Calculated properties

1. amorphous indium zinc oxide with an atomic In:Zn ratio of 1:5, O atom (neighbours Zn at 1.93 Å (which has 4 O), Zn at 1.94 Å (4 O), Zn at 2.01 Å (5 O), Zn at 2.18 Å (5 O)), defect-free, quenched sample 2, 1 eV broadening, energy scale calibrated to ZnO's measured peak: r2SCAN with half a core hole (remark: such values missed their lab check; a learned potential made the glass) O K-edge absorption onset at a cross section of 0.25 Mb 531.87 eV, spectral centroid Ec of the oxygen K-edge absorption in the range 528 to 548 eV 538.71 eV, E_peak (O K-edge XAS, peak 1 of 4) 536.0 eV, O K-edge XAS peak position (peak 2 of 4) 539.0 eV, hν at O K-edge XAS peak 3 of 4 543.1 eV, E_peak (O K-edge XAS, peak 4 of 4) 547.4 eV
2. alpha-quartz SiO2 in P3221, Zr on Si's site next to interstitial Li, net spin 0 μB at charge +1 and 1 μB at charge 0: r2SCAN meta-GGA (remark: such energies were too low in their lab check) vertical photoionisation energy for electron release from charge state 0 2.59 eV, vertical transition energy for radiative hole capture, initial charge state 0 4.02 eV
3. γ-InSe (R3m) with 3.12 at.% of the Se sublattice occupied by Br (5.3×10^20 cm^-3), bulk layered crystal, periodic array of neutral dopants, site beside 3 In (in its layer's upper half, along z), at the undoped r2SCAN+rVV10 lattice, site symmetry 3m, no spin-orbit coupling: TASK on r2SCAN+rVV10 geometries (remark: not checked against measurements; another form is close in energy, and other methods may prefer it) doped-to-undoped band velocity ratio at the Fermi surface, corrected for supercell band folding 0.96, Bloch character of the unfolded band at the Fermi energy 89 %, Br character of the band at the Fermi surface 3.5 %, replaced-atom character of the undoped band at the Fermi surface 1.1 %
4. 4H-SiC, F-on-C substitution next to a C-on-Si antisite defect, 4H polytype, charge 0, spin 1/2, on the hexagonal site of Si and the quasi-cubic site of C, about Cs symmetry, nucleus: C with 3 C at 1.57 Å, part of the defect and with the most spin: r2SCAN on HSE06 geometries local spin population from Voronoi analysis 0.606 electrons